Simulation summary

Compound, Symmetry, Case, Functional, Remark, Result
Fe3Ti2N3, I4/mmm, -, r2SCAN meta-GGA, -, volume 10.2 Å^3/atom
AgZn2InSe4, P3m1, -, r2SCAN+rVV10, -, shear modulus 20 GPa; modulus of elasticity 53 GPa
La2Sm3Th3O12, R3m, -, r2SCAN0, 4f levels left out, computed minimum vertical gap between the valence and conduction bands 1.79 eV
NiPtS2, P2/m, -, r2SCAN+rVV10, -, density ρ 8.42 g/cc; formation energy with respect to competing phases 23 meV per atom; cohesive energy Ec 4.78 eV per atom
barium dichloride, P4_2/mnm, -, a fit to the RPA's screening (on r2SCAN's bands), -, screening wave vector 1.20 Å⁻¹
KSiON, Ima2, -, r2SCAN meta-GGA, -, bulk modulus B0 102 GPa
Mn4CuGe, P4/mmm, (110) surface, r2SCAN meta-GGA, -, surface energy γ 1.10 J/m2
HgMn4Te4, P4/nmm, (001) slab, r2SCAN+rVV10, -, surface energy γ 0.15 J/m2